DFT results

Task: estimate the TPSS result for SrLaO4 (space group No. 8) (+2.25% biaxial strain in the (100) plane).
Answer: calculated VBM–CBM gap 0.0 eV